When V7Ge (space group Pm-3) is calculated with HSE06, the lowest optical phonon at the zone centre (negative if imaginary) is 138.6 cm⁻¹. When AgCuAl2Te4 (space group I-4) is calculated with PBEsol, the volume is 28.4 Å³ per atom. We ran HSE06 on lead metastannate (space group R3c) and found that its onset of strong absorption (10 per μm) is 4.073 eV, its reflectance at 589 nm is 16.46 %, its refractive index at 589 nm is 2.365, its extinction coefficient at 589 nm is 0.000, its refractive index at 193 nm is 3.128 and its extinction coefficient at 193 nm is 1.427. We ran DD-RSH-CAM on tetracyanoethylene (space group P21/c) ((010) in-plane biaxial strain of -0.8%) and found that its calculated band gap is 4.44 eV.